Simulation summary

According to RPBE on r2SCAN geometries, interstitial vanadium diffusion in MoSi2 (space group #139) (remark: not checked against measurements; may not be converged with the cell's size) has a dissolution energy of V at the rate-limiting saddle point (reference: bulk vanadium) of 6.40 eV.